Computed values

RbP5 (space group Pmc21) by r²SCAN+rVV10 => electrons per atom (filled shells, Rb 4p) 6.0, band centre from the valence band top (filled shells, Rb 4p) -10.92 eV, electrons per atom (filled shells, P 3p) 3.5, band centre from the valence band top (filled shells, P 3p) -3.42 eV
RuTiAs (space group P-62m) by r²SCAN => electrons per atom (filled shells, As 4p) 3.6, band centre from the Fermi level (filled shells, As 4p) -5.07 eV
La9In2Ga (space group P4/mmm) by r²SCAN => electrons per atom (filled shells, In 5p) 2.1, band centre from the Fermi level (filled shells, In 5p) -1.20 eV, electrons per atom (filled shells, Ga 4s) 1.2, band centre from the Fermi level (filled shells, Ga 4s) -5.63 eV, electrons per atom (filled shells, Ga 4p) 2.1, band centre from the Fermi level (filled shells, Ga 4p) -1.18 eV
CsMg3ZnAs3 (space group Pmm2) by r²SCAN+rVV10 => electrons per atom (filled shells, Cs 5p) 6.0, band centre from the valence band top (filled shells, Cs 5p) -8.52 eV, electrons per atom (filled shells, Zn 3d) 10, band centre from the valence band top (filled shells, Zn 3d) -6.88 eV, electrons per atom (filled shells, As 4s) 1.8, band centre from the valence band top (filled shells, As 4s) -10.08 eV
AmKRb2Cl6 (space group R-3m) by r²SCAN+rVV10 => electrons per atom (filled shells, Rb 4p) 6.0, band centre from the valence band top (filled shells, Rb 4p) -10.52 eV, electrons per atom (filled shells, K 3p) 6.0, band centre from the valence band top (filled shells, K 3p) -12.55 eV, electrons per atom (filled shells, Am 6d) 1.9, electrons per atom (filled shells, Am 5f) 6.3
Pu3CdTl4O12 (space group Im-3m) by r²SCAN+U => electrons per atom (filled shells, Tl 6s) 1.8, band centre from the valence band top (filled shells, Tl 6s) -2.76 eV, electrons per atom (filled shells, Tl 6p) 0.5, band centre from the valence band top (filled shells, Tl 6p) -3.15 eV, electrons per atom (filled shells, Cd 4d) 9.9, band centre from the valence band top (filled shells, Cd 4d) -7.63 eV
C11H9BrO4 (space group P21) by r²SCAN+rVV10 => electrons per atom (filled shells, Br 4p) 5.0, band centre from the valence band top (filled shells, Br 4p) -2.95 eV
Ba2YPtO6 (space group Fm-3m) by r²SCAN => electrons per atom (filled shells, Ba 5p) 5.9, band centre from the Fermi level (filled shells, Ba 5p) -11.29 eV, electrons per atom (filled shells, Y 4d) 1.4, band centre from the Fermi level (filled shells, Y 4d) -3.22 eV, electrons per atom (filled shells, Pt 5d) 7.3, band centre from the Fermi level (filled shells, Pt 5d) -4.48 eV